compound; system; theory; remark; vertical level above valence band of 4H-SiC (charge -1 to 0) [eV]; relaxation energy after the vertical transition (charge -1 to 0) [eV]; mass-weighted displacement ΔQ between the charge states (0/-1) [amu^½ Å]
near-interfacial C_i defect in the SiO2-on-4H-SiC(1-100) structure; 0.1 Å into the amorphous SiO2 from interface 1, bonded to 1 C + 1 O + 1 Si at charge +2, bonded to 1 C + 3 Si at charge -2; HSE; "one site in one model; includes a wider rearrangement of the stack; this method missed its lab check; includes rebonding"; 1.40; 1.48; 15.4